First-principles data

| compound | symmetry | expt. | functional | remark | formation energy [eV/atom] |
|---|---|---|---|---|---|
| Fr2As3 | Fmmm | - | GGA-PBEsol | - | -0.37 |
| In6AsSb5 | Pmmm | - | PET-OMat-S (machine-learned potential) | - | 0.11 |
| BiInO3 | Pnma | - | r2SCAN meta-GGA | - | -1.56 |
| FrK2Au3Sb2 | R-3m | - | GGA-PBEsol | - | -0.42 |
| ordered La4AsTe2Se0.5S0.5 | C2/m | - | GGA-PBEsol | - | -1.75 |
| Sn3Zn2Te5 | R-3m | - | optPBE-vdW | doubtful: it includes the strain energy of another functional's geometry | -0.24 |
| TiMo3 | Immm | - | MACE-MPA-0 (machine-learned potential) | - | -0.14 |
| Ti4CrMoNi2 | P4/mmm | - | LAK | doubtful: it includes the strain energy of another functional's geometry | -0.09 |
| PbCdSe2 | Pmmn | - | DFT-LDA | - | -0.41 |
| Zn3Hg3Se5Te | P3m1 | - | GGA-PBEsol | - | -0.36 |
| Hg4Sn4PNAs6 | P1 | - | SevenNet-0+D3(BJ) (machine-learned potential) | - | 0.12 |
| KHgCl3 | Pm-3m | KHgCl3 (phase not stated): formation enthalpy -671.1 kJ/mol | LDA+SOC | doubtful: it includes the strain energy of another functional's geometry | -1.25 |